First-principles data

## monoclinic HfO₂ in #14, Si–Nb complex (Si(Hf)–Nb(Hf)), charge -1, spin 1, about C1 symmetry, nucleus: O with 1 Si at 1.86 Å, 2 Hf at 2.23 to 2.36 Å and 1 Nb at 2.24 Å, 2.24 Å from the atom with the most spin
r2SCAN on HSE06 geometries results
quadrupole coupling eQVzz/h of ¹⁷O: -3.93 MHz
net spin on the atom (in its Voronoi cell): 0.048 electrons